{"compound": "methylated amorphous SiO2 (a model of SiOCH), with 2.8 Si-CH3 and 1.4 OH per nm²", "system": "reaction O-H* + Ta(NtBu)(NMe2)3 → O-Ta(NHtBu)(NMe2)3* (Ta(NtBu)(NMe2)3 = (tert-butylimido)tris(dimethylamido)tantalum) at a full inhibitor layer of (dimethylamino)trimethylsilane (bound by SiMe3(NMe2) + H* → SiC3H9* + C2H7N; 0.7 per nm²), 1.45 nm² cell", "method": "HSE06-D3(BJ)//r²SCAN+rVV10", "remark": "not checked against measurements; one patch of a glass that a learned potential made; the slab may have a lower form", "transition-state energy relative to the separated reactants [eV]": 0.02, "reaction barrier from the adsorbed state [eV]": 1.11, "inhibitor-induced shift in transition-state energy (inhibited minus uninhibited surface, each at its best site) [eV]": 0.85, "reaction energy from the separated reactants to the adsorbed products [eV]": -1.44}